Simulation summary

## volume diffusion of Ni in fcc Cu
r2SCAN results
remark: this method missed its lab check
Ni_Cu–V_Cu pair migration barrier: 1.14 eV